Simulation summary

O7 Sn2 Sr3 in Cmcm, #63 was studied in r2SCAN meta-GGA, where its formation energy equals -2.61 eV/atom.
A two-dimensional crystal of hexagonal GaTe in P63/mmc, #194 (layer count 1) was studied in PBE+D3(BJ), where its formation energy equals -0.24 eV/atom.
ordered Ga0.75Al0.25As0.5Sb0.5 in P3m1, #156 was studied in SevenNet-0+D3(BJ) (machine-learned potential), where its formation energy equals -0.20 eV/atom.
In1 N2 Y1 in P4/mmm, #123 was studied in DFT-LDA (remark: doubtful: it includes the strain energy of another functional's geometry), where its formation energy equals -1.05 eV/atom.
Within TPSS, ordered CdSe0.1S0.1Te0.8 in Pm, #6 (remark: doubtful: it includes the strain energy of another functional's geometry) is found to have a formation energy of -0.41 eV/atom.
Within MS2, Hf2ZrIn3C6 in P2/m (remark: doubtful: it includes the strain energy of another functional's geometry) is found to have a formation energy of 0.38 eV/atom.
Within DFT-LDA, L12 CuPt3 is found to have a formation energy of -0.11 eV/atom.
Within DFT-LDA, Bi1 Na1 S2 in Fdd2, #43 (remark: doubtful) is found to have a formation energy of -0.88 eV/atom.
ordered Al0.6Ga0.4P in I-4m2, #119 was studied in PET-OMAD-S (machine-learned potential), where its formation energy equals -0.50 eV/atom.
Ca1 Cd2 P2 in P-3m1, #164 was studied in DFT (PBE) (remark: doubtful: it includes the strain energy of another functional's geometry), where its formation energy equals -0.58 eV/atom.
C1 Ge4 Si14 Sn1 in P1, #1 was studied in DFT (PBE), where its formation energy equals 0.10 eV/atom.
Within MACE-MPA-0 (machine-learned potential), Mo2 Nb1 W2 in Fmmm, #69 is found to have a formation energy of -0.06 eV/atom.